Calculated properties

Formula  Space group  Case  Functional  Remark  Result
c-silicon  -  F–Bi complex (F_i–Bi_Si)  HSE06  -  binding energy (positive if they attract) (Fermi level at the valence band's top) -0.48 eV; binding energy (positive if they attract) (Fermi level at mid-gap) 0.41 eV; binding energy (positive if they attract) (Fermi level at the conduction band's bottom) 0.84 eV; binding energy (positive if they attract) (between neutral defects) 1.51 eV
La-Pt-Al compound LaPtAl  Pnma  (1 0 1) face, La-terminated, with Pt beneath  r2SCAN  -  tensile surface stress averaged over directions 2.1 N/m
lanthanum ruthenium carbide (La2RuC)  Immm  -  r²SCAN+rVV10  -  exfoliation energy 67.9 meV/Å²; exfoliation energy 248 meV/atom; layer states at Fermi level 0.87 per eV per atom; layer work function 3.12 eV; layer thickness between outermost nuclei 3.46 Å
CdZnS2  Pmc21  In on Cd's site, in the growth that favours it most  r²SCAN with HSE06 band edges  further charges may be stable  formation energy with Fermi level at valence band top (charge +1) -1.61 eV; formation energy with Fermi level at valence band top (charge -1) 3.79 eV
ZnSiAsP  I212121  (011) surface, ending in half a plane of As over Zn, from the bulk band edges  HSE06  -  ionization energy 5.10 eV
strontium stannate (SrSnO3)  Imma  O vacancy, site 8g at 0.25 0.04 0.25  DD-RSH-CAM  further charges may be stable; The perfect crystal gains by a distortion that a defect or a carrier set off in another calculation, so it is probably unstable at 0 K, and these numbers are for the undistorted form  transition level above valence band (+2/+1) 3.71 eV; transition level below conduction band (+2/+1) 1.11 eV; transition level above valence band (+1/0) 3.75 eV; transition level below conduction band (+1/0) 1.06 eV
C20H10BF2N3S4  P-1  S vacancy, site 2i at 0.32 0.04 0.89, in equilibrium with the phases into which the crystal would decompose  r²SCAN+rVV10 with HSE06 band edges  further charges may be stable  formation energy with Fermi level at valence band top (charge +2) 4.36 eV; formation energy with Fermi level at valence band top (charge 0) 3.50 eV
yttrium oxyfluoride (YOF)  Pnma  Zr on the Y site  r²SCAN with HSE06 band edges  further charges may be stable  transition level above valence band (+1/0) 5.32 eV; transition level below conduction band (+1/0) 1.33 eV